DFT results

[HISS] La6In2N in Fm-3m, (111) surface, 5.8 Å film (remark: doubtful: it includes the strain energy of another functional's geometry): surface energy σ = 0.8 J m-2
[WC] Ru4Ir in P-6m2, Pd substituting for Ru (site 1 of 5), 12.5% Pd: DOS near EF (about ±0.4 eV) = 0.920 states/eV per atom
[MS1] KLaO2 in P63/mmc, Sr substituting for K, 1 in 8 (remark: doubtful): total magnetic moment per cell = 0.202 μ_B, maximum site-projected spin moment = 0.012 μ_B
[HSE06+BSE] RhAsS in P213: median of the optical transition energies = 3.688 eV
[BEEF-vdW] Ni5AuIn2 in I4/mmm: net spin moment = 0.0 μB per atom
[DFT-PBEsol] Pt3Fe2Mo in P4/mmm: unit-cell parameter a = 2.701 Å, unit-cell edge length c = 11.45 Å, theoretical density = 15.76 g/cm^3, mean nearest-neighbour distance = 2.672 Å, shortest nearest-neighbor distance = 2.653 Å
[DFT-PBEsol] (100)-oriented Sn6Au3NiPd2 surface in C2/m, 10.8 Å thin film: WF = 4.3 eV
[DFT (r2SCAN)] Au5Ba2As3 in C222, Pb substitutional on Au (site 4 of 4), 1 of 15 replaced (remark: doubtful: it includes the strain energy of another functional's geometry): energy of substitution = 0.5 eV
[DFT-PBEsol] (110)-oriented Cu2Ni3Co surface in P4mm, 3.5 Å thin film: WF = 4.9 eV
[DFT (LDA)] ZrTa3Al2C2 in P3m1, neutral Al interstitial, 32-atom cell, from the pure elements (remark: doubtful: it includes the strain energy of another functional's geometry): E_form = 0.8 eV
[DFT-PBEsol] Ni4MnGe6 in I-42m: net spin moment = 0.3 μB per atom
[MACE-MPA-0 (machine-learned potential)] Pd2Ru6Cr in Immm: G_VRH = 142.6 GPa, Young's modulus (Voigt–Reuss–Hill average) = 360.3 GPa, maximum zone-centre phonon frequency ω_max of the modelled cell = 193.0 cm-1, ΔH_mix relative to CrRu8 (I4/mmm) and CrPd8 (I4/mmm) = 40.01 meV per atom, Poisson's ratio (Hill) = 0.264, polycrystalline longitudinal elastic wave velocity vl = 6.242 km/s
[BEEF-vdW] SrGeF6 in R-3m (remark: doubtful: it includes the strain energy of another functional's geometry): formation energy = -3.1 eV/atom
[TM] Ba2LaRu6Sb6 in Fmmm (remark: doubtful: it includes the strain energy of another functional's geometry): ΔH_mix relative to BaRu2Sb2 (I4/mmm) and LaRu2Sb2 (I4/mmm) = 12.55 meV per atom
[hybrid DFT (HSE06)] SnGe7 in Imm2, Al substitutional on Ge (site 7 of 7), 1 of 28 replaced: DOS near EF (about ±0.4 eV) = 0.105 states/eV per atom
[DFT (r2SCAN)] (001)-oriented Au2BaSiSe4 surface in I222, 4.1 Å thin film: ionisation energy = 5.6 eV
[hybrid DFT (HSE06)] Cd3O2S in Cc, Zn substitutional on Cd (next to 3 O), 1 of 18 replaced: theoretical largest eigenvalue gap in the neighborhood of the Fermi level = 1.181 eV, theoretical gap between the highest occupied and lowest unoccupied levels = 1.181 eV
[SOGGA] HfNbSn2S8, neutral Sn vacancy (site 2 of 2) in a sheet, 36-atom cell: DOS near EF (about ±0.4 eV) = 0.283 states/eV per atom
[hybrid DFT (HSE06)] AgHgSBr in Pmma, As substituting for S, 1 in 8 (remark: doubtful: it includes the strain energy of another functional's geometry): energy of substitution = 1.5 eV
[DFT (r2SCAN)] NiPtFe2 in I4/mmm, neutral Fe vacancy, 32-site supercell: mean outward displacement of first-shell atoms from the defect site = -0.045 Å, largest displacement magnitude among host-lattice atoms = 0.170 Å
[DFT (r2SCAN)] Ra2TeH2 in I4/mmm: elastic constant C44 = 15.67 GPa, Poisson's ratio (Hill) = 0.267, polycrystalline longitudinal elastic wave velocity vl = 2.815 km/s, speed of sound (shear waves, polycrystal) = 1.588 km/s, Debye temperature (elastic) = 170.1 K
[r2SCAN+rVV10] Y4CaSrS8 in R3m, neutral Y vacancy (4-fold site), 28-site supercell (remark: doubtful: the cells may differ in a second way, such as a distortion that only some of them made, so their differences needn't come from the stated change): total magnetic moment per cell = 1 μ_B, maximum site-projected spin moment = 0.468 μ_B
[PBEsol+DMFT] (100)-oriented CrBa2O3F surface in P4/nmm, 3.9 Å thin film: highest long-lived on-site d-electron moment in the paramagnetic (PM) phase = 2.892 μ_B, largest equal-time local magnetic moment of any d shell = 3.031 μ_B
[rev-vdW-DF2] Sc2CF2 in R-3m, free-standing 2D crystal, 1L: ionisation energy = 5.2 eV
[DFT-PBEsol] AuAsTe4 in C2/m: DOS near EF (about ±0.4 eV) = 0.512 states/eV per atom
[r2SCAN+D3(BJ)] Sr3SbBr3 in Pm-3m, neutral Sb vacancy, 28-atom cell, from the pure elements (remark: doubtful: it includes the strain energy of another functional's geometry): E_form = 4.5 eV
[PET-OMAD-S (machine-learned potential)] KCs5S6 in Amm2: G_VRH = 6.78 GPa, Young's modulus (Voigt–Reuss–Hill average) = 17.79 GPa, maximum zone-centre phonon frequency ω_max of the modelled cell = 477.4 cm-1, ΔH_mix relative to KS (P-62m) and CsS (P-62m) = 0.038 meV per atom, Poisson's ratio (Hill) = 0.312, polycrystalline longitudinal elastic wave velocity vl = 2.699 km/s
[v2-sregTM] (001)-oriented SnGaMn surface in I4/mmm, 12.2 Å thin film: WF = 4.8 eV
[DFT (r2SCAN)] BeMgPo2 in P-4m2: volume per atom = 31 Å³/atom
[SCAN+rVV10] gamma-InSe in R3m, sheet, 2 layers: ionisation energy = 5.9 eV
[DFT (r2SCAN)] Y2ScIn2 in P4/mbm, (100) surface, 15.6 Å film: WF = 3.4 eV
[DFT-PBEsol] Cs4Ac3YTe8 in C2/m: volume per atom = 43 Å³/atom